Within DFT (r2SCAN), the 12 In atoms in amorphous In-Ga oxide (In:Ga = 1:5) (defect-free, quenched sample 2) (remark: not checked against measurements; a learned potential made the glass) is found to have a site-to-site standard deviation of the initial-state indium 1s core-level shift of 0.22 eV, a lowest initial-state In 1s BE shift relative to the site average of -0.42 eV and a highest In 1s binding energy shift from the atoms' average in the initial-state approximation of 0.40 eV. The hydrogen-carbon pair (Hᵢ–C_Si) in beta-Si₃N₄ [#176] (net spin 0 μB at charge -1 and 1 μB at charge -2) was studied in HISS (remark: it has rearranged away from the named sites; one charge is never the lowest (negative U); from an extrapolated curve; such values missed their lab check), where its relaxation energy in charge state -2, from the equilibrium geometry of charge state -1 equals 2.76 eV. Within DFT (r2SCAN), a bromine-for-oxygen substitution in α-Al₂O₃ [#167] (net spin 1 μB at charge +4 and 2 μB at charge +3, in a metastable form at charge +3) (remark: it has rearranged away from the named sites; one charge is never the lowest (negative U); the spin is unsure; an unsure charge correction; this method missed its lab check) is found to have a (4+/3+) thermodynamic transition level above the valence band edge of 0.47 eV and a (4+/3+) thermodynamic transition level below the conduction band edge of 6.68 eV. Within transition-state theory on r2SCAN+rVV10, the reaction Hf(NMe2)4 → C8H23HfN4* + H* (by C-H scission; Hf(NMe2)4 = tetrakis(dimethylamido)hafnium) at a full inhibitor layer of butylphosphonic acid (bound by BuPO3H2 → PC4H10O3* + ½ H2; 5.9 per nm²) on Mo (110), bare (1.54 nm² cell, gas at 10 Pa) (remark: not checked against measurements; a surface atom is drawn up, over an unknown barrier; from a constrained structure, not a true saddle; its electronic state is in doubt; the final products' energy is unknown; the inhibitors move aside, over an unknown barrier; with estimated vibrations) is found to have a log10 of the net rate per site in s⁻¹ at 150 °C, ignoring competing reactions of -114.0, a log10 of the net rate per site in s⁻¹ at 250 °C, ignoring competing reactions of -93.4 and a log10 of the net rate per site in s⁻¹ at 350 °C, ignoring competing reactions of -79.4. Within r2SCAN on r2SCAN+rVV10 geometries, a surface Ru atom (bonded to 9 Ru, and to Ge of the adsorbate; 1.2 Å below the adsorbate-free surface's top heavy atom) beside reacted GeCl4 (split into Cl2Ge (on O and Ru) and 2 × Cl (on Ru)) on Ru(0001), with a quarter layer of O in hcp hollows (2×2) (coverage 0.99 per nm²) (remark: other products may be lower) is found to have a Ru Bader charge (ground state) of -0.10 e and a Ru Bader charge (core-hole state, incl. hole charge) of -0.41 e. Within ωB97M-V/SMD//B3LYP-D4, the second transition state in the aqueous cleavage of the Si-Si bond of Si(OH)3-SiH3 (a cluster model of silicon) by H3PO4 (3 further explicit waters, etchant at 1 mol/L, associative path; at this point: Si-Si breaks and 3 H transfers) is found to have a Wiberg bond index (WBI) for the Si-Si bond to the departing group of 0.19, a central Si atomic charge (IAO) of 1.89 e and an IAO-derived partial atomic charge on the Si being displaced of -0.29 e. Within r2SCAN+rVV10, the etch step (*CH2)2(*O)SiF + HF(g) + NH3(g) → (*CH2)(*O)SiF2 + *CH3 + NH3(g) (HF breaking the Si-C back bond, with NH3 as the proton's relay; CH2 in place of two of the site's O neighbours) on α-cristobalite SiO2(101) with 4.9 single silanols per nm² (1.63 nm² cell) (remark: the saddle covers only a later part of the step) is found to have a ν_imag of the transition state (lower bound) of 933 cm^-1. Within r2SCAN+rVV10, a single Ru adatom on diamond(111), with one H on each top C atom is found to have a distance to the closest H atom at the transition state for the easiest surface hop of 1.58 Å, a vertical distance above the clean surface's outermost atom at the saddle of the minimum-barrier hop of 0.66 Å, a net atomic charge from Bader analysis at the saddle of the easiest hop of 0.43 e and a size of the adatom's Hirshfeld spin moment at the activated state of the easiest hop of 0.00 μ_B. the gas-phase reaction Ga(nBu)Cl2 → GaHCl2 + C4H8 (C4H8: 1-butene) was studied in transition-state theory on ωB97M-V//PBE0-D3(BJ) (remark: not checked against measurements), where its lg(k∞/s⁻¹) at T = 200 °C equals -6.8, its lg(k∞/s⁻¹) at T = 300 °C equals -3.3 and its lg(k∞/s⁻¹) at T = 400 °C equals -0.8. a shorted capacitor of tetragonal (P4mm) PbTiO3 (001) between Pt(001) electrodes (17 cation planes thick, ending in TiO2, fcc Pt strained to fit the film, abrupt single-domain model, with Zr in place of all the outermost cations at its top interface, at the top electrode) was studied in LDA on r2SCAN+rVV10 geometries (remark: the same calculation in r2SCAN+rVV10 missed its lab check; a band edge is near the Fermi level in r2SCAN+rVV10, so carriers may spill into the film; includes any change in the interface's bonding), where its change in the interfacial barrier EC − EF on ferroelectric switching (P away from minus toward the electrode) equals -1.13 eV. Within RPBE ΔSCF on r2SCAN+rVV10 geometries, a surface Ti atom (bonded to 2 H and 8 Si; level with the adsorbate-free surface's top heavy atom) beside intact adsorbed H2 on bare TiSi₂ (001) substrate (C54 phase) (coverage 0.64 per nm²) (remark: its lab check passed, but had no case like this; the thin slab distorts; the surface is metastable, as it has a lower form) is found to have a Ti 2p3/2 relative binding energy (substrate line set to zero) of 0.35 eV. Within RPBE, Cl at a Ni site of the [001] Σ5 (310) symmetric tilt grain boundary in C1 (CaF2-type) NiSi₂ (one solute atom per 0.92 nm²) (remark: not checked against measurements; a lower, rearranged form isn't counted; the fracture surfaces are metastable; the cut leaves faces that lie above the crystal's plain ones) is found to have a Rice-Wang ΔW_sep per solute, no solute migration to a better surface site after cleavage (< 0 embrittling) of -1.81 eV.